First-principles data

formula, case, functional, remark, result
(0001) face of beta-Si3N4 carrying 6.0 NH2 and 6.0 NH groups per square nanometer, "etch step (*N)2(*NH)SiF + H2O(g) → (*N)2SiF(OH)···*NH2 (H2O adding across the Si-N back bond (to *NH); biaxially strained by -2%), supercell cross-section 1.44 nm²", HSE06-D3(BJ)//r²SCAN+rVV10 with a ωB97M-V cluster correction, r2SCAN+rVV10 missed its lab check on barriers, energy barrier from the adsorbed reactants to the transition state 1.92 eV; relative TS energy (separated reactants = 0) 1.50 eV; reverse activation energy 0.80 eV
"H-covered Si(001)-(2×1) with unrebonded SB step edges, apart from the reacting sites", "reaction SiH2CH3* + H* → SiH2* + CH4(g) (elimination from an adsorbed fragment; the group's CH3 leaves with the other site's H) at two neighbouring atoms of a step's edge (Si-SiH2CH3 and Si-H), periodic surface cell, 4.73 nm²", RPBE//r²SCAN+rVV10, not checked against measurements, activation energy 2.87 eV
clean (001) surface of C54-type TiSi2, "reaction Ru(cymene)(chd) → Ru(cymene)* + chd* (with further changes of bonds; Ru(cymene)(chd) = (1,3-cyclohexadiene)(p-cymene)ruthenium), simulation cell cross-section 1.57 nm²", RPBE//r²SCAN+rVV10, r2SCAN+rVV10 missed its lab check on barriers; a higher saddle may lie on the way; the adsorbed molecule has a nearly broken bond; the slab has a lower form, Ea from the adsorbed state 0.03 eV
amorphous HfO2 film surface carrying 6.7 fluorine atoms per nm², "etch step *HfF4 + HCl(g) → *HfF4-Cl + H (on 1 O) (HCl splitting its H-Cl bond), initial first coordination shell of one Hf: O at 1.96, 2.03, 2.03 Å and F at 2.16, 2.18, 2.25, 2.43 Å, in-plane cell area 1.19 nm²", HSE06-D3(BJ)//r²SCAN+rVV10, "not checked against measurements; a barrierless path may exist; a higher saddle may lie on the way; one patch of a glass that a learned potential made; one site of one small amorphous model; the saddle covers only a later part of the step; the saddle may be that of another motion; the surface is metastable, as it has a lower form", Ea from the initial state of the path 0.38 eV; transition-state energy vs. reactants at infinite separation -0.73 eV
"model native oxide of Cu: Cu2O(100), bridging OH coverage 5.6 per nm²", "reaction Hacac → acac* + H* (by O-H scission; Hacac = acetylacetone (enol)), simulation cell cross-section 1.43 nm²", r²SCAN+rVV10, this method missed its lab check on barriers, Ea from the adsorbed state 0.66 eV; ETS − E(separated reactants) -0.24 eV
"germanium (100)-(2×1) surface passivated with one SH and one H per dimer, SH groups in a line on one side of the dimer row", "reaction S-H* + SiMe3(NMe2) → S-SiMe3* + HNMe2 (first ligand exchange), periodic surface cell, 1.28 nm²", ωB97M-V//r²SCAN+rVV10, r2SCAN+rVV10 missed its lab check on barriers; a barrierless path may exist; a lower path may exist; the saddle covers only part of the step, "Ea from an intermediate 0.66 eV; saddle-point energy relative to the separated reactants 0.02 eV; energy barrier of the reverse surface reaction, from adsorbed products 0.87 eV; overall kinetic barrier for reaction and desorption (largest cumulative climb between any state and a later one) 0.66 eV"
(2×1)-reconstructed Si0.5Ge0.5(100) surface with each dimer atom terminated by one hydrogen atom, "etch step (*Ge)2(*GeH)SiH + HF(g) → (*Ge)(*GeH)SiHF + *GeH (HF breaking the Si-Ge back bond), cleavage of the 2.39 Å bond of the Si initially coordinated by H at 1.49 Å and Ge at 2.38, 2.39 and 2.45 Å, cell area 1.22 nm²", rev-vdW-DF2//r²SCAN+rVV10, r2SCAN+rVV10 missed its lab check on barriers; one random arrangement of the alloy, energy barrier from the adsorbed reactants to the transition state 1.48 eV; relative TS energy (separated reactants = 0) 1.27 eV; reverse activation energy 1.68 eV; effective barrier (largest energy rise from an earlier to a later state along the pathway) 1.48 eV
amorphous SiO2 with 4.1 OH per nm², "reaction O-H* + (O)2ZrCl2* → (O)3ZrCl* + HCl (later ligand exchange; following O-H* + ZrCl4 → O-ZrCl3* + HCl and then O-H* + O-ZrCl3* → (O)2ZrCl2* + HCl; the grafted Zr is bonded to two O and one OH of the surface), 1.45 nm² cell", HSE06-D3(BJ)//r²SCAN+rVV10, r2SCAN+rVV10 missed its lab check on barriers; one patch of a glass that a learned potential made, "activation energy 0.99 eV; energy barrier of the reverse surface reaction, from adsorbed products 0.26 eV; overall kinetic barrier for reaction and desorption (largest cumulative climb between any state and a later one) 1.29 eV"
bare molybdenum(110), "reaction C5H13O2Si* + H2O → C5H14O3Si + H* at a full inhibitor layer of trimethoxy(propyl)silane (bound by Si(nPr)(OMe)3 → SiC5H13O2* + CH2O* + ½ H2; 2.0 per nm²), simulation cell cross-section 1.54 nm²", rev-vdW-DF2//r²SCAN+rVV10, r2SCAN+rVV10 missed its lab check on layers' densities and losses; a higher saddle may lie on the way; a lower path may exist, Ea from the adsorbed state 2.02 eV; ETS − E(separated reactants) 1.57 eV
otherwise clean Si(001)-(2×1) with one subsurface As atom directly below the reaction site, "reaction H* + H* → H2(g) (recombinative desorption) at the two atoms of one dimer (Si-H and Si-H), periodic surface cell, 2.36 nm²", r²SCAN+rVV10, this method missed its lab check on barriers, "activation energy 2.64 eV; energy barrier of the reverse surface reaction, from adsorbed products 0.55 eV"
"Si(001)-(2×1)-Cl surface, one P atom located just below the surface reaction site", "reaction SiH4(g) + Cl* → H* + SiH3Cl(g) (exchange with a surface group; the two bonds swap partners) at a surface Si atom, periodic surface cell, 2.36 nm²", HSE06-D3(BJ)//r²SCAN+rVV10, not checked against measurements; its electronic state is in doubt, "activation barrier from the adsorbed state 1.56 eV; saddle-point energy relative to the separated reactants 1.39 eV; energy barrier of the reverse surface reaction, from adsorbed products 1.25 eV"
a-Ta2O5 with a surface OH coverage of 4.7 per nm², "reaction O-H* + Mo(NMe2)4 → O-Mo(NMe2)3* + HNMe2 (with further changes of bonds; Mo(NMe2)4 = tetrakis(dimethylamido)molybdenum), simulation cell cross-section 1.27 nm²", rev-vdW-DF2//r²SCAN+rVV10, r2SCAN+rVV10 missed its lab check on barriers; a spin crossing wasn't calculated; one patch of a glass that a learned potential made; the path was followed in a higher electronic state; the slab has a lower form, Ea from the adsorbed state 0.95 eV; ETS − E(separated reactants) -0.44 eV
H-terminated 4H-SiC(0001) with bilayer steps, "reaction H* + H* → H2(g) (recombinative desorption) at an atom of a step's edge and the lower terrace's nearest (C-H and Si-H), periodic surface cell, 2.62 nm²", r²SCAN+rVV10, this method missed its lab check on barriers, "activation energy 3.79 eV; energy barrier of the reverse surface reaction, from adsorbed products 0.19 eV"
a-Al2O3 with a surface OH coverage of 7.2 per nm², "reaction [C6H6N]* + Mo(C6H6)2 → [C6H6N]Mo(C6H6)* + C6H6 at a full inhibitor layer of aniline (bound by aniline + OH* → C6H6N* + H2O; 4.5 per nm²), simulation cell cross-section 1.11 nm²", rev-vdW-DF2//r²SCAN+rVV10, "not checked against measurements; a higher saddle may lie on the way; from a constrained structure, not a true saddle; one patch of a glass that a learned potential made; the slab has a lower form", Ea from the adsorbed state 5.59 eV
"fluorinated β-Ga2O3(010), with 11.6 F per nm²", "ligand transfer F* + AlH(CH3)2 → H* + AlF(CH3)2, which hands H to a top Ga atom (originally bonded to 3 F and 2 O), 1.37 nm² cell", rev-vdW-DF2//r²SCAN+rVV10, "r2SCAN+rVV10 missed its lab check on barriers; a lower path may exist; the surface is metastable, as it has a lower form", "intrinsic activation energy (relative to the adsorbed reactant) 0.43 eV; transition-state energy vs. reactants at infinite separation -2.07 eV; transition-state energy relative to the adsorbed products 0.10 eV; overall barrier height with desorption, max(Ej − Ei) for state j after state i 1.22 eV"
a-WO3 with 4.1 OH/nm² (W native oxide model), "reaction RuCpEt(CO)2 → Ru(C5H5)(CO)2* + Et* (RuCpEt(CO)2 = dicarbonyl(cyclopentadienyl)(ethyl)ruthenium), simulation cell cross-section 1.46 nm²", r²SCAN+rVV10, "this method missed its lab check on barriers; from a constrained structure, not a true saddle; one patch of a glass that a learned potential made", Ea from the adsorbed state 0.91 eV; ETS − E(separated reactants) 0.10 eV